How well do first-principles methods describe Mo2Fe21C6 (Fm-3m)?

Lattice constant a
- calculated, GGA-PBE: 10.46 Å
- lab: 10.63 Å (Cr23C6 type)
- lab: 10.546 Å (D8_4 ordered)